First-principles data

B2 nickel monoaluminide [Pm3̄m], Mo_Ni center | RPBE (remark: not checked against measurements) | isotropic principal value of the elastic dipole (positive if it expands the crystal): 7.5 eV
4H-carborundum, Taᵢ center, in its lowest form at each charge | DD-r²SCAN (remark: not checked against measurements) | lowest principal value of the elastic dipole (positive if it expands the crystal) (charge +3, Fermi level at the valence band top): 24.5 eV | middle principal value of the elastic dipole (positive if it expands the crystal) (charge +3, Fermi level at the valence band top): 27.0 eV | highest principal value of the elastic dipole (positive if it expands the crystal) (charge +3, Fermi level at the valence band top): 28.4 eV
amorphous mixed oxide of indium, gallium and zinc in the atomic proportions 1:3:2, Zn atom (bonded to 4 O at 1.91 to 2.02 Å), defect-free, quenched sample 4 | LAK on r²SCAN geometries (remark: such values missed their lab check; a learned potential made the glass) | quadrupole coupling C_Q of ⁶⁷Zn: -22.0 MHz
cobalt monosilicide (CoSi) [P2₁3], suspended (111)-oriented film, 1.27 nm in thickness,, 20 atomic layers, unlike faces with the top one Co-terminated and cut 0.71 Å above the next Si layer | PBEsol on rescaled r²SCAN geometries (remark: functionals differ widely on its moments) | density of states at the Fermi level: 0.628 states/(eV atom)
ZB indium monophosphide, W_In center, with the pure elements as reservoirs | rev-vdW-DF2 with HSE06 band edges (remark: not checked against measurements) | formation energy with Fermi level in mid gap: 2.25 eV | most stable charge with Fermi level in mid gap: 1 e
wolfram (W) [Im3̄m], random distribution of interstitial boron, 3.0 per 100 lattice sites | DFT-PBEsol | density of states at the Fermi level: 0.49 states/(eV atom)
reaction 2 Ru(C6H6)(chd)(g) + 3 SiH2I2(g) → Ru2Si3(s) + 4 C6H6(g) + 5 H2(g) + 3 I2(g), chd: 1,3-cyclohexadiene | optB88-vdW//rev-vdW-DF2 (remark: this method missed its lab check, putting depositions too far uphill) | electronic reaction energy: -1.50 eV | reaction free energy with each gas at 1 bar (200 °C): -6.01 eV | reaction free energy with each gas at 1 bar (300 °C): -6.83 eV | reaction free energy with each gas at 1 bar (400 °C): -7.65 eV
W₂NiP₃ [C2/m], r2SCAN structure, axes b < c < a | r²SCAN with spin–orbit coupling | mean Fermi velocity: 3.40 ×10⁵ m/s